crystalline Ta3NbN4 on amorphous HfO2 with 4.5 O/nm² between them / r2SCAN (remark: a learned potential made the glass; this method failed its lab check) / Φ_m,eff: 5.071 eV
Mg/amorphous Al₂O₃ / r2SCAN (remark: a learned potential made the glass; this method failed a lab check: effective work function on HfO₂) / Φ_m,eff: 3.409 eV
Cu3Ga on amorphous HfO2 / r2SCAN (remark: a learned potential made the glass; this method failed a lab check: effective work function on HfO₂) / Φ_m,eff: 4.014 eV
largely disordered AlIr on amorphous Al2O3 with 7 O/nm² between them / r2SCAN (remark: a learned potential made the glass; this method failed its lab check) / Φ_m,eff: 5.035 eV